Calculated properties

Q: What does transition-state theory on ωB97M-V//r2SCAN+rVV10 give for the reaction O-H* + HfCp2Me2 → O-Hf(C5H5)2Me* + CH4 (HfCp2Me2 = bis(cyclopentadienyl)dimethylhafnium) at a full inhibitor layer of bis(dimethylamino)dimethylsilane (bound by SiMe2(NMe2)2 + H* → SiC4H12N* + C2H7N; 1.7 per nm²) on non-crystalline HfO₂ with 6.7 surface OH groups per square nanometer (1.19 nm² supercell, gas pressure 10 Pa) (remark: not checked against measurements; one patch of a glass that a learned potential made; with estimated vibrations)?
A: The Arrhenius activation energy for reaction from the adsorbed state (250 °C) is 1.99 eV, the lg(k/s⁻¹) for the reaction starting from the adsorbed state, 250 °C is -7.9, the log10 of the reverse rate constant in s⁻¹ at 250 °C is -9.1 and the log10 of the fraction of impinging molecules that react at 250 °C is -19.5.

Q: What does transition-state theory on optB88-vdW//r2SCAN+rVV10 give for the reaction F* + MoOCl4 → Cl* + MoOFCl3 on amorphous Al₂O₃ with a surface F density of 7.2 nm⁻² (1.11 nm² supercell, gas pressure 10 Pa) (remark: r2SCAN+rVV10 missed its lab check on sticking probabilities; a lower path may exist; includes a rearrangement of the surface; one patch of a glass that a learned potential made; the slab has a lower form)?
A: The Arrhenius activation energy for reaction from the adsorbed state (250 °C) is 1.00 eV and the lg(k/s⁻¹) for the reaction starting from the adsorbed state, 250 °C is 2.1.